Calculated properties

According to r2SCAN, Si incorporated on the Bi sublattice (SiBi) in SrZnBiF [P4/nmm] (1 out of 8) has a unit-cell edge length a of 4.312 Å, a unit-cell parameter c of 9.618 Å, an average distance from the dopant site to its 4 nearest neighbors of 2.486 Å and a volume change per atom of -1.851 %.